MnSeO4 (space group Cmcm)
functional: GGA-PBEsol
largest local magnetic moment (spin contribution): 4.428 μB
experiment: ordered moment 4.76 μB (α, NiSO4 type, for Mn, 5 K, neutron diffraction)